When the (111) surface of ScPd$_6$Sn (Fm$\bar{3}$m) is calculated with r²SCAN, the surface energy is 1.42 J/m2. When NaGeN (P6$_3$mc) is calculated with HSE06+D3, the energy of formation is -0.27 eV/atom. We ran DD-r2SCANH with spin-orbit coupling on Na$_5$Ag$_3$S$_4$ (Pccm) and found that its calculated band gap is 3.39 eV. We ran r2SCAN+rVV10 on LaAuZnAs2 (Cm) and found that its calculated least direct gap is 0.44 eV.